Simulation summary

Formula	Functional	Energy relative to the quartz analog [kJ/mol per T]
CAN-AlPO4 (300 K, 8 bar)	PBE-D3(BJ)	10.4
STF-type SiO2 at 355 K and 6 bar	PBE-D3(BJ)	10.8